Computed values

| Crystal | Space group | Case | Functional | Mean Fermi velocity ⟨v_F⟩ [10⁵ m/s] |
|---|---|---|---|---|
| L12 Ni3Ge | Pm-3m | at 4 GPa | PBE | 1.647 |